At the r²SCAN on r²SCAN+rVV10 geometries level, a Mo atom (in Cl4Mo; bonded to 4 Cl, and to 2 O of the surface) of reacted MoCl5 (split into Cl4Mo (on Mo and O) and Cl (on Mo)) on O(2×1)/Mo(110) with threefold-hollow adsorption at θ_O = 0.5 (θ = 0.89 nm⁻²) (remark: other products may be lower) shows a Bader effective charge of molybdenum in the ground state of 1.86 e, a final-state partial charge on Mo from Bader analysis, including the charge of the core hole of 1.60 e, a spin magnetic moment localised on the molybdenum site in the ground state (GS) of -1.92 μB, a local spin magnetic moment on Mo in the core-hole state of -2.55 μB and an adsorbate's uptake of Bader electrons in response to core ionisation (overstates the charge transfer) of 1.07.